Computed values

Cs2 H5 Li3 (C2/m, No. 12) by PBEsol => computed band gap 2.65 eV
stannite-type Cu₂ZnGeTe₄ by HISS => computed band gap 0.61 eV